formula; system; method; remark; result
two-atom system of uncharged Lu and Pb in free space; lowest potential curve found, separated-atom asymptote set to zero; scalar-relativistic Hartree-Fock; not checked against measurements; "interatomic potential energy U(r) at r = 0.45 Å 7712.7 eV; interatomic potential energy U(r) at r = 0.5 Å 5407.2 eV; interatomic potential energy U(r) at r = 0.6 Å 2759.9 eV; interatomic potential energy U(r) at r = 0.7 Å 1527.6 eV; interatomic potential energy U(r) at r = 0.8 Å 886.0 eV; interatomic potential energy U(r) at r = 0.9 Å 533.8 eV"
two-atom system of uncharged Os and Hg in free space; lowest potential curve found, separated-atom asymptote set to zero; scalar-relativistic CCSD(T); "not checked against measurements; lacks spin-orbit coupling, which matters here; less sure, as one determinant describes the pair poorly"; "interatomic potential energy U(r) at r = 2 Å 5.077 eV; interatomic potential energy U(r) at r = 2.4 Å 0.613 eV; interatomic potential energy U(r) at r = 2.6 Å 0.159 eV"